Computed values

- bare tetragonal W2N(001), of the β-Mo2N type, etch step *W + *NH2 + HF(g) → *W-F + NH3(g) (HF turning NH2 into NH3; once the site has reacted with 2 HF), 1.46 nm² cell: r2SCAN+rVV10 (remark: the surface is metastable, as it has a lower form) length of the newly formed W-F bond in the product 1.92 angstrom